Simulation summary

formula  case  method  remark  result
MoO2Br2 adsorbed on Si-terminated tetragonal MoSi2(112) precovered with 5.6 I per nm²  1.24 nm² cell  rev-vdW-DF2  the surface itself rearranges; the layer rearranges into a higher form than its reference, and a lower one may exist; the search may have missed a lower arrangement of the layer  shortest Mo-Si distance (adsorbate Mo, surface Si) 2.50 angstrom; shortest molybdenum-molybdenum bond from adsorbate to surface 2.96 angstrom; shortest Br-Si distance (adsorbate Br, surface Si) 2.49 angstrom; shortest O-Si distance (adsorbate O, surface Si) 1.72 angstrom; shortest O-Mo distance (adsorbate O, surface Mo) 2.17 angstrom; longest Mo–Br bond in the adsorbed species 2.79 angstrom
MoHCp adsorbed on Si-terminated Mo5Si3(110)  -  rev-vdW-DF2  -  shortest Mo-Si distance (adsorbate Mo, surface Si) 2.44 angstrom; shortest molybdenum-molybdenum bond from adsorbate to surface 3.01 angstrom; shortest H-Mo distance (adsorbate H, surface Mo) 1.90 angstrom; longest Mo–C bond in the adsorbed species 2.34 angstrom; d(C–C) in the adsorbate 1.43 angstrom; Mo-H bond length of the adsorbed species 1.84 angstrom